Relaxed structures from a DFT study of these cases:
- H2O adsorbed on a full inhibitor layer of chlorotrimethylsilane (bound by SiMe3Cl → SiC3H8Cl* + ½ H2; 2.5 per nm²) on bare Ru(0001)
- the reaction C3H8ClSi* + H2O → SiMe3Cl + OH* at a full inhibitor layer of chlorotrimethylsilane (bound by SiMe3Cl → SiC3H8Cl* + ½ H2; 2.5 per nm²) on bare Ru(0001)

They can include metastable forms and reference structures, such as a clean host or a free molecule. Learned potentials proposed many of the starting structures, and made any amorphous part.

A slab (C9Cl3H25ORu100Si3), relaxed in r2SCAN+rVV10 with the first 50 atoms held:
141
Lattice="13.485 0 0 -6.7425 11.6784 0 0 0 27.5" pbc="T T F"
Ru 0 1.557 6
Ru 2.697 1.557 6
Ru 5.394 1.557 6
Ru 8.091 1.557 6
Ru 10.788 1.557 6
Ru -1.348 3.893 6
Ru 1.348 3.893 6
Ru 4.045 3.893 6
Ru 6.742 3.893 6
Ru 9.44 3.893 6
Ru -2.697 6.228 6
Ru 0 6.228 6
Ru 2.697 6.228 6
Ru 5.394 6.228 6
Ru 8.091 6.228 6
Ru -4.045 8.564 6
Ru -1.348 8.564 6
Ru 1.348 8.564 6
Ru 4.045 8.564 6
Ru 6.742 8.564 6
Ru -5.394 10.9 6
Ru -2.697 10.9 6
Ru 0 10.9 6
Ru 2.697 10.9 6
Ru 5.394 10.9 6
Ru 1.348 0.779 8.126
Ru 4.045 0.779 8.126
Ru 6.742 0.779 8.126
Ru 9.44 0.779 8.126
Ru 12.136 0.779 8.126
Ru 0 3.114 8.126
Ru 2.697 3.114 8.126
Ru 5.394 3.114 8.126
Ru 8.091 3.114 8.126
Ru 10.788 3.114 8.126
Ru -1.348 5.45 8.126
Ru 1.348 5.45 8.126
Ru 4.045 5.45 8.126
Ru 6.742 5.45 8.126
Ru 9.44 5.45 8.126
Ru -2.697 7.786 8.126
Ru 0 7.786 8.126
Ru 2.697 7.786 8.126
Ru 5.394 7.786 8.126
Ru 8.091 7.786 8.126
Ru -4.045 10.121 8.126
Ru -1.348 10.121 8.126
Ru 1.348 10.121 8.126
Ru 4.045 10.121 8.126
Ru 6.742 10.121 8.126
Ru 2.711 1.543 10.213
Ru 0.002 1.577 10.211
Ru 1.348 3.881 10.228
Ru 4.042 3.886 10.245
Ru 6.734 3.903 10.246
Ru 9.435 3.897 10.237
Ru -0.001 6.234 10.231
Ru 2.696 6.242 10.247
Ru -4.057 8.56 10.225
Ru -1.355 8.569 10.235
Ru 1.351 8.553 10.235
Ru 6.738 8.564 10.248
Ru 0 10.896 10.233
Ru 10.813 1.547 10.257
Ru 5.39 1.564 10.258
Ru 8.08 1.557 10.25
Ru -1.342 3.892 10.261
Ru -2.691 6.228 10.281
Ru 5.409 6.235 10.257
Ru 8.092 6.228 10.253
Ru 4.056 8.566 10.263
Ru -5.404 10.901 10.266
Ru -2.7 10.896 10.251
Ru 2.706 10.903 10.273
Ru 5.391 10.915 10.271
Ru 1.393 0.803 12.316
Ru 4.023 0.806 12.282
Ru 6.712 0.772 12.309
Ru 9.452 0.826 12.292
Ru -0.008 3.119 12.338
Ru 5.426 3.093 12.296
Ru 8.101 3.096 12.294
Ru 10.751 3.104 12.302
Ru 2.767 3.155 12.35
Ru -1.311 5.423 12.341
Ru 4.053 5.446 12.329
Ru 9.431 5.447 12.328
Ru 6.742 5.453 12.282
Ru -2.71 7.809 12.303
Ru -0.007 7.77 12.305
Ru 2.699 7.8 12.285
Ru 5.42 7.767 12.29
Ru 8.1 7.802 12.345
Ru -4.053 10.112 12.317
Ru -1.322 10.13 12.309
Ru 1.321 10.108 12.3
Ru 6.746 10.097 12.291
Ru 1.413 5.396 12.411
Ru 4.04 10.09 12.35
Ru 12.161 0.751 12.514
C 0.036 1.689 13.785
O 9.373 2.388 13.847
C 2.679 4.583 13.842
C -4.161 8.404 14.04
H 1.035 1.07 14.061
H 3.587 5.268 14.151
H -3.08 8.051 14.225
Si 0.444 6.531 14.273
Cl 0.026 10.947 14.266
H -4.148 9.469 14.399
H -1.636 4.987 14.542
Si 5.162 11.645 14.699
H -0.128 2.111 14.786
H 9.303 2.441 14.805
H 2.413 4.188 14.828
Cl 3.79 9.879 14.832
Cl 9.181 5.389 14.913
H 6.259 6.448 14.974
H 7.186 10.168 14.95
C -0.889 5.51 15.164
H 2.49 7.49 15.346
Si 8.516 7.369 15.381
H 6.154 8.154 15.382
C 6.677 7.227 15.618
C 6.62 10.843 15.602
H -0.377 4.725 15.734
C 1.501 7.181 15.692
H 11.276 2.101 15.86
H -1.456 6.142 15.855
H 9.972 0.893 15.96
C 11.053 1.04 16.002
H -6.169 11.606 15.961
H 1.026 8.055 16.148
H 1.628 6.417 16.465
H 6.256 10.275 16.461
H 6.47 6.967 16.661
H -3.074 7.806 16.931
H 11.384 0.747 17.002
C -4.161 7.755 17.017
H -4.515 8.73 17.365
H 9.068 7.014 17.777
